Simulation summary

Pca2₁ HfO2 with 6.25% Gd on cation sites, compensated by vacancies on 1.56% of O sites, ε = +3% (biaxial), (111) film, Hf30Gd2O63 SQS supercell, uniform P reversal, oxygen moving across the cation planes via a Pbcm structure
functional: LDA
remark: the same calculation in r2SCAN+rVV10 missed its lab check; real films switch at far lower fields
theoretical intrinsic coercivity from the steepest slope of the polarization-reversal path, forward: 22.2 MV/cm
intrinsic coercive field from max. dE/dP along the path, backward switching: 20.7 MV/cm

polar Pca2₁ HfO2 with cation-site fractions of 6.25% Sc and 3.12% W, zero stress, one Hf29Sc2WO64 SQS supercell, coherent switching, oxygen moving across the cation planes, Pbcm pathway
functional: r²SCAN
remark: the same calculation in r2SCAN+rVV10 missed its lab check; real films switch at far lower fields
theoretical intrinsic coercivity from the steepest slope of the polarization-reversal path, forward: 18.7 MV/cm
intrinsic coercive field from max. dE/dP along the path, backward switching: 18.5 MV/cm

anion-doped polar o-HfO2 with 3.12% of the anion sites occupied by N and 1.56% of the O sites vacant as charge compensation, (111) film strained 0% biaxially, Hf32O61N2 model cell, O migrating across the cation planes during uniform switching via Pbcm
functional: PBEsol
remark: the same calculation in r2SCAN+rVV10 missed its lab check; real films switch at far lower fields
theoretical intrinsic coercivity from the steepest slope of the polarization-reversal path, forward: 20.4 MV/cm
intrinsic coercive field from max. dE/dP along the path, backward switching: 19.6 MV/cm

polar Pca2₁ ZrO2 with cation-site fractions of 12.5% Sc and 6.25% W, stress-free, one SQS (Zr26Sc4W2O64), homogeneous switching, polar layers become spacers and spacers become polar
functional: r²SCAN+rVV10
remark: this method missed its lab check; another path to the same state is lower; real films switch at far lower fields
theoretical intrinsic coercivity from the steepest slope of the polarization-reversal path, forward: 9.3 MV/cm
intrinsic coercive field from max. dE/dP along the path, backward switching: 12.0 MV/cm

Pca2₁ ZrO2 with 6.25% Lu on cation sites, compensated by vacancies on 1.56% of O sites, (001) film with εxx = εyy = -2% in the film plane, one Zr30Lu2O63 SQS supercell, all polar units switched together via the tetragonal phase
functional: PBEsol
remark: the same calculation in r2SCAN+rVV10 missed its lab check; real films switch at far lower fields
theoretical intrinsic coercivity from the steepest slope of the polarization-reversal path, forward: 7.6 MV/cm
intrinsic coercive field from max. dE/dP along the path, backward switching: 7.1 MV/cm

substoichiometric polar Pca2_1 ZrO2 with uncompensated oxygen vacancies occupying 1.56% of the O sublattice, film normal (001), -2% biaxial strain, Zr32O63 supercell, collective polarization reversal through the tetragonal phase
functional: r²SCAN
remark: the same calculation in r2SCAN+rVV10 missed its lab check; real films switch at far lower fields
theoretical intrinsic coercivity from the steepest slope of the polarization-reversal path, forward: 11.1 MV/cm
intrinsic coercive field from max. dE/dP along the path, backward switching: 11.1 MV/cm

polar Pca2₁ Hf0.5Zr0.5O2 with cation-site fractions of 3.12% Sr and 3.12% W, 0 GPa, one Hf15Zr15SrWO64 quasirandom supercell, spatially uniform +P to −P switching, tetragonal pathway
functional: r²SCAN
remark: the same calculation in r2SCAN+rVV10 missed its lab check; probably an upper bound; real films switch at far lower fields
theoretical intrinsic coercivity from the steepest slope of the polarization-reversal path, forward: 9.8 MV/cm
intrinsic coercive field from max. dE/dP along the path, backward switching: 8.8 MV/cm

substoichiometric polar Pca2_1 Hf0.5Zr0.5O2 with uncompensated oxygen vacancies occupying 1.56% of the O sublattice, (111) epitaxial film, biaxial strain of -2%, alloy modelled by one Hf16Zr16O63 SQS, spatially uniform switching where the spacer layers turn polar and the polar layers turn into spacers
functional: LDA
remark: the same calculation in r2SCAN+rVV10 missed its lab check; real films switch at far lower fields
theoretical intrinsic coercivity from the steepest slope of the polarization-reversal path, forward: 11.8 MV/cm
intrinsic coercive field from max. dE/dP along the path, backward switching: 8.9 MV/cm

polar orthorhombic (Pca21) Hf0.5Zr0.5O2 with Se on 6.25% of the anion sites, stress-free, one quasi-random Hf16Zr16O60Se4 cell, uniform polarization reversal with the polar and spacer layers swapping roles
functional: r²SCAN
remark: the same calculation in r2SCAN+rVV10 missed its lab check; real films switch at far lower fields
theoretical intrinsic coercivity from the steepest slope of the polarization-reversal path, forward: 15.4 MV/cm
intrinsic coercive field from max. dE/dP along the path, backward switching: 9.5 MV/cm

polar orthorhombic (Pca21) ZrO2 with Sn on 6.25% of the cation sites, (111) film at -2% biaxial strain, one quasi-random Zr30Sn2O64 cell, uniform polarization reversal with the polar and spacer layers swapping roles
functional: r²SCAN
remark: the same calculation in r2SCAN+rVV10 missed its lab check; real films switch at far lower fields
theoretical intrinsic coercivity from the steepest slope of the polarization-reversal path, forward: 7.6 MV/cm
intrinsic coercive field from max. dE/dP along the path, backward switching: 7.6 MV/cm

Pca2₁ ZrO2 with 6.25% Er on cation sites, compensated by vacancies on 1.56% of O sites, (111) epitaxial film, biaxial strain of 0%, alloy modelled by one Zr30Er2O63 SQS, spatially uniform switching where the spacer layers turn polar and the polar layers turn into spacers
functional: r²SCAN+rVV10
remark: this method missed its lab check; real films switch at far lower fields
theoretical intrinsic coercivity from the steepest slope of the polarization-reversal path, forward: 7.6 MV/cm
intrinsic coercive field from max. dE/dP along the path, backward switching: 6.1 MV/cm

polar Pca2₁ HfO2 with cation-site fractions of 6.25% Al and 6.25% Ta, (001) epitaxial film, biaxial strain of -2%, alloy modelled by one Hf28Al2Ta2O64 SQS, spatially uniform switching where the spacer layers turn polar and the polar layers turn into spacers
functional: LDA
remark: the same calculation in r2SCAN+rVV10 missed its lab check; real films switch at far lower fields
theoretical intrinsic coercivity from the steepest slope of the polarization-reversal path, forward: 17.6 MV/cm
intrinsic coercive field from max. dE/dP along the path, backward switching: 16.6 MV/cm

wurtzite AlN with substitutional Ca on 6.25% of cations, charge-compensated by N vacancies on 2.08% of the N sublattice, stress-free, one Al45Ca3N47 SQS, homogeneous ferroelectric reversal along the path through the layered-hexagonal nonpolar reference
functional: r²SCAN+rVV10
remark: this method missed its lab check; real films switch at far lower fields
theoretical intrinsic coercivity from the steepest slope of the polarization-reversal path, forward: 28.1 MV/cm
intrinsic coercive field from max. dE/dP along the path, backward switching: 29.0 MV/cm

wurtzite AlN co-doped with Mg (16.7% of cation sites) and Zr (16.7% of cation sites), uniform switching path through layered-hexagonal, (0001) film, ε_biax = 0%, one quasirandom Al32Mg8Zr8N48 cell
functional: r²SCAN
remark: the same calculation in r2SCAN+rVV10 missed its lab check; real films switch at far lower fields
theoretical intrinsic coercivity from the steepest slope of the polarization-reversal path, forward: 24.4 MV/cm
intrinsic coercive field from max. dE/dP along the path, backward switching: 23.9 MV/cm

o-Hf0.5Zr0.5O2 (Pca2₁, polar), (101) film with εxx = εyy = +1% in the film plane, one Hf16Zr16O64 SQS supercell, all polar units switched together via the tetragonal phase
functional: PBEsol
remark: the same calculation in r2SCAN+rVV10 missed its lab check; real films switch at far lower fields
theoretical intrinsic coercivity from the steepest slope of the polarization-reversal path, forward: 13.2 MV/cm
intrinsic coercive field from max. dE/dP along the path, backward switching: 13.2 MV/cm

Pca2₁ Hf0.5Zr0.5O2 with 3.12% Be on cation sites, compensated by vacancies on 1.56% of O sites, (001) film with εxx = εyy = -2% in the film plane, one Zr16Hf15BeO63 SQS supercell, all polar units switched together via the tetragonal phase
functional: PBEsol
remark: the same calculation in r2SCAN+rVV10 missed its lab check; real films switch at far lower fields
theoretical intrinsic coercivity from the steepest slope of the polarization-reversal path, forward: 12.6 MV/cm
intrinsic coercive field from max. dE/dP along the path, backward switching: 7.6 MV/cm

Pca2₁ ZrO2 with 6.25% In on cation sites, compensated by vacancies on 1.56% of O sites, ε = 0% (biaxial), (111) film, Zr30In2O63 SQS supercell, uniform P reversal, oxygen moving across the cation planes via a Pbcm structure
functional: PBEsol
remark: the same calculation in r2SCAN+rVV10 missed its lab check; real films switch at far lower fields
theoretical intrinsic coercivity from the steepest slope of the polarization-reversal path, forward: 16.6 MV/cm
intrinsic coercive field from max. dE/dP along the path, backward switching: 15.4 MV/cm

substoichiometric polar Pca2_1 ZrO2 with uncompensated oxygen vacancies occupying 3.12% of the O sublattice, (111) film strained +2% biaxially, Zr32O62 model cell, O migrating across the cation planes during uniform switching via Pbcm
functional: PBEsol
remark: the same calculation in r2SCAN+rVV10 missed its lab check; real films switch at far lower fields
theoretical intrinsic coercivity from the steepest slope of the polarization-reversal path, forward: 14.6 MV/cm
intrinsic coercive field from max. dE/dP along the path, backward switching: 14.5 MV/cm

polar Pca2₁ ZrO2 with cation-site fractions of 6.25% Al and 6.25% Ta, ε = -2% (biaxial), (001) film, Zr28Al2Ta2O64 SQS supercell, uniform P reversal, oxygen moving across the cation planes via a Pbcm structure
functional: LDA
remark: the same calculation in r2SCAN+rVV10 missed its lab check; real films switch at far lower fields
theoretical intrinsic coercivity from the steepest slope of the polarization-reversal path, forward: 13.0 MV/cm
intrinsic coercive field from max. dE/dP along the path, backward switching: 12.3 MV/cm

wurtzite AlN with Mg on 16.7% of the cation sites and Si on 16.7% of the cation sites, (0001) film at -1% biaxial strain, one quasi-random Al32Mg8Si8N48 cell, uniform polarization reversal through the layered hexagonal structure
functional: r²SCAN
remark: the same calculation in r2SCAN+rVV10 missed its lab check; real films switch at far lower fields
theoretical intrinsic coercivity from the steepest slope of the polarization-reversal path, forward: 42.3 MV/cm
intrinsic coercive field from max. dE/dP along the path, backward switching: 42.6 MV/cm